First-principles data

Task: estimate the RPBE//rev-vdW-DF2 result for Ir(CH2CHCH2)(CO) adsorbed on Ir(111) (remark: the same calculation in rev-vdW-DF2 missed its lab check).
Answer: formation energy taking Ir(s), CH4(g), H2O(g) and H2(g) as the reference states 4.77 eV

Q: What does rev-vdW-DF2//r²SCAN+rVV10 give for initially bare Ag(100), after adsorbing 3.0 Br per nm² (1.33 nm² cell) (remark: r2SCAN+rVV10 missed its lab check on level shifts)?
A: The work function is 5.17 eV and the ΔΦ relative to the unmodified surface is 0.64 eV.

Task: estimate the transition-state theory on ωB97M-V//r²SCAN+rVV10 result for MoCl5 adsorbed on hydroxylated ZrO2(-111) in the monoclinic phase, with 4.5 bridging OH/nm² (A = 1.33 nm² per cell) (remark: not checked against measurements; includes a rearrangement of the surface).
Answer: activation energy for molecular desorption from the Arrhenius equation at 250 °C 3.52 eV, log10 of the molecular desorption rate constant in s⁻¹ at 150 °C -24.1, log10 of the molecular desorption rate constant in s⁻¹ at 250 °C -16.1, log10 of the molecular desorption rate constant in s⁻¹ at 350 °C -10.6 and log10 of the molecular desorption rate constant in s⁻¹ at 450 °C -6.7

Task: estimate the r2SCAN result for Re-doped Σ13 (510)[001] symmetric tilt grain boundary in bcc Mo (area per solute atom of 0.76 nm²) (remark: not checked against measurements).
Answer: FS segregation energy with the solute staying at the site exposed by cleavage, substitutional site in bulk Mo as zero (negative = bound) -0.06 eV